DFT results

Au6 Sc1 Y2 (C2/m, #12) by DFT (r2SCAN) -> interband ε2 (0.5 eV) 72, interband ε2 (0.75 eV) 35, interband ε2 (1 eV) 29, interband ε2 (1.25 eV) 22, interband ε2 (1.5 eV) 18, interband ε2 (2 eV) 16